DFT results

According to G0W0 with spin-orbit coupling, CaGeMg3N4 (Cm) has a theoretical band gap of 2.74 eV.
According to the study of a defect (r2SCAN, against HSE06's band edges), Se-site As (AsSe) in MgSe4Zn3 (I-42m) has a defect's formation energy in mid-gap, under the growth that favours it of 0.82 eV.